First-principles data

r²SCAN predicts that tetragonal RbMg4Sb3 in No. 123 (-0.5% uniaxial strain along [001]) has a mh* (harmonic average over directions) of 0.560 m₀, an energy relative to the unstrained structure of 0.080 meV per atom and a uniaxial tensile stress (negative in compression) of -0.165 GPa. r²SCAN gives monoclinic Ba2GeSe4 in No. 11 (+1% biaxial strain in the (100) plane) a mh* (harmonic average over directions) of 0.512 m₀, an energy relative to the unstrained structure of 0.764 meV per atom and a mean in-plane normal stress in the tension-positive convention of 0.419 GPa. rVV10 predicts that ScSbSe3 in P21/m (+1.6% biaxial strain in the (001) plane, other dimensions held) has a mh* (harmonic average over directions) of 0.573 m₀, an energy relative to the unstrained structure of 4.344 meV per atom and a mean in-plane normal stress in the tension-positive convention of 1.544 GPa. LDA predicts that tetragonal Cs2AlH5 in No. 123 has a mh* (harmonic average over directions) of 0.874 m₀.